Simulation summary

We ran DFT (r2SCAN) on berlinite-type BPO4 and found that its shear modulus G is 89 GPa and its modulus of elasticity in tension is 204 GPa.
When hexagonal KBaPdTaO6 (P63mc) is calculated with r²SCAN+rVV10, the shear modulus G is 86 GPa and the modulus of elasticity in tension is 217 GPa.
When K2Pd3Se4 (Fmmm) is calculated with DFT (r2SCAN), the shear modulus G is 8 GPa and the modulus of elasticity in tension is 22 GPa.
We ran DFT (r2SCAN) on Ni5Zn3B2 (P4/mbm) and found that its shear modulus G is 37 GPa and its modulus of elasticity in tension is 103 GPa.
When monoclinic Bi3SbSe6 (P21/m) is calculated with r²SCAN+rVV10, the shear modulus G is 10 GPa and the modulus of elasticity in tension is 28 GPa.
When hexagonal KLaF4 (P-6) is calculated with DFT (r2SCAN), the shear modulus G is 28 GPa and the modulus of elasticity in tension is 74 GPa.
When tetragonal ordered Mg0.75Zn0.25Te (I-42m) is calculated with r²SCAN+rVV10, the shear modulus G is 15 GPa and the modulus of elasticity in tension is 41 GPa.
When Mg5PdCd4Si10P20 (I-4) is calculated with DFT (r2SCAN), the shear modulus G is 32 GPa and the modulus of elasticity in tension is 83 GPa.
When rhombohedral SrCaHf2O6 (R3) is calculated with r²SCAN+rVV10, the shear modulus G is 88 GPa and the modulus of elasticity in tension is 224 GPa.
We ran DFT (r2SCAN) on tetragonal NiPd3 (P4/mmm) and found that its shear modulus G is 70 GPa and its modulus of elasticity in tension is 186 GPa.
When monoclinic KAlTe2 (C2/c) is calculated with r²SCAN+rVV10, the shear modulus G is 7 GPa and the modulus of elasticity in tension is 19 GPa.
When triclinic Mg4InV3P16O48 (P-1) is calculated with r²SCAN+U, the shear modulus G is 41 GPa and the modulus of elasticity in tension is 101 GPa.
We ran DFT (r2SCAN) on monoclinic Na2Lu4Si8PN17 (Cm) and found that its shear modulus G is 102 GPa and its modulus of elasticity in tension is 258 GPa.
We ran DFT (r2SCAN) on orthorhombic YSnSi (Cmcm) and found that its shear modulus G is 46 GPa and its modulus of elasticity in tension is 115 GPa.
When hexagonal TiAs (P63/mmc) is calculated with DFT (r2SCAN), the shear modulus G is 79 GPa and the modulus of elasticity in tension is 197 GPa.
When cubic TlSc3O6 (Ia-3) is calculated with DFT (r2SCAN), the shear modulus G is 64 GPa and the modulus of elasticity in tension is 170 GPa.